When Ta2Re2S7Se (space group P3m1) is calculated with r2SCAN-L, the net magnetic moment is 0.13 μB/atom.
When Mn4FeGa (space group C2/m) is calculated with hybrid DFT (HSE06), the net magnetic moment is 3.27 μB/atom.
We ran vdW-DF2 on Ti4Co3Cu (space group Pmmm) (+1.5% shear strain between [100] and [010]) and found that its net magnetic moment is 0.23 μB/atom.
When Nb4Co5Ir3 (space group P2/m, monoclinic) is calculated with HSE12s, the net magnetic moment is 0.91 μB/atom.
We ran DFT (r2SCAN) on Sr2Ag2CoO2S2 (space group I4/mmm, tetragonal) and found that its net magnetic moment is 0.30 μB/atom.
We ran MS-B86bl on Ti4TaCo5 (space group P4/mmm, tetragonal) and found that its net magnetic moment is 0.44 μB/atom.
We ran HSE06+D3(BJ) on CeHI2 (space group P6_3/mmc, hexagonal) and found that its net magnetic moment is 0.25 μB/atom.
When FeCo4Mn (space group P3m1, trigonal) is calculated with TASK, the net magnetic moment is 2.31 μB/atom.
We ran DFT (PBEsol) on Fe5Sn (space group P-3m1, trigonal) and found that its net magnetic moment is 1.85 μB/atom.
We ran HSE03 on AgNi2AlO4 (space group I-42m, tetragonal) and found that its net magnetic moment is 0.50 μB/atom.
When V2MoS5Te (space group P3m1) is calculated with SOGGA, the net magnetic moment is 0.16 μB/atom.
We ran DFT (r2SCAN) on TaMn2S6 (space group C2/m, monoclinic) and found that its net magnetic moment is 0.58 μB/atom.